Computed values

HfO2 (space group P42/nmc) by DFT (PBEsol) (remark: without LO-TO splitting) → highest zone-center phonon frequency 665 cm⁻¹ [experiment: HfO2 (monoclinic, P21/c): highest zone-centre phonon 774 cm⁻¹ (highest Raman-active mode, Raman spectroscopy)]
Cd6S3Se2Te (space group P3m1) by HISS → theoretical band gap 1.10 eV
Li2ThSnSe4 (space group P2/m) by optB88-vdW → volume 25.0 Å³ per atom
HfMo4Se10 (space group P-3m1), constrained to the HfSn4Se10 lattice by rVV10 (remark: doubtful: two programs disagree under rVV10) → density of states within about 0.4 eV of the Fermi level 0.629 states/eV per atom, spin polarisation near the Fermi level 73.92 %, largest spin moment on one atom 1.880 μB
YTeF (space group P4/nmm) by HSE06 hybrid DFT → theoretical smallest direct gap 1.184 eV
Nb2WMo (space group F-43m) by PET-OMAD-S (machine-learned potential) (remark: without LO-TO splitting) → highest zone-center phonon frequency 244 cm⁻¹
Heusler LuAu2In by DFT (PBEsol) → electron-phonon coupling constant λ 0.612, electrons' mean free path at 300 K 6.820 nm
RbZnSb (space group P63/mmc), constrained to the KZnSb lattice by RS-DDH+SOC → theoretical band gap 1.12 eV
MgZn4SSe4 (space group I-4m2) by DFT (PBEsol) (remark: without LO-TO splitting) → highest zone-center phonon frequency 342 cm⁻¹
CaMg3O2S2 (space group C2) by DFT (PBEsol) → volume 16.5 Å³ per atom
FeIr2Mg3 (space group P4/mmm) by DFT (PBEsol) (remark: not the ground state) → formation energy -0.01 eV per atom
Mg2MnI6 (space group C2/m) by r²SCAN+rVV10 → density 4.683 g/cm³, mean distance to the nearest neighbour 2.911 Å, lattice constant a 18.23 Å, lattice constant b 4.142 Å, lattice constant c 8.381 Å, β of the conventional cell 104.2 °
Pt5Pd (space group Cmmm) by HSE06 hybrid DFT → volume 15.1 Å³ per atom
MgCd4S2Se3 (space group R3m) by TM → volume 26.5 Å³ per atom
Cd2TiSe2S2 (space group Fmm2) by r²SCAN+rVV10 → theoretical smallest direct gap 1.924 eV
Li2InGaSe2Te2 (space group C2) by PET-OMat-S (machine-learned potential) → formation energy -0.76 eV per atom